Calculated properties

With DFT-r2SCAN, we obtain for Mn2PbSb [P-6m2] a magnetic moment per atom of 0.00 μB per atom.